First-principles data

Task: estimate the DFT-r2SCAN result for a Zn atom (bonded to 4 O; 2.67 Å from the defect) at interstitial H (charge -1; as H on metal; nearest metals Zn at 1.6 Å, Ga at 1.9 Å, Ga at 2.7 Å, Zn at 2.7 Å and Zn at 3.6 Å) in amorphous In-Ga-Zn oxide (In:Ga:Zn = 1:3:2) (remark: such values missed their lab check; a learned potential made the glass; usually not the lowest form at this charge; the sign means little, as η is near 1).
Answer: ⁶⁷Zn quadrupole coupling constant (C_Q) -17.5 MHz and electric field gradient asymmetry parameter 0.97